Computed values

[DFT (PBEsol)] F diffusing along the (10-11)[1-210] STGB of hcp Ru (remark: the same calculation in r2SCAN missed its lab check): migration barrier of the pair of substitutional F and a vacancy on Ru sites (along [1-210]) = 2.65 eV, migration barrier of the pair of substitutional F and a vacancy on Ru sites (along [10-1-2]) = 3.29 eV, migration barrier of the interstitial F (along [1-210]) = 0.48 eV, migration barrier of the interstitial F (along [10-1-2]) = 1.76 eV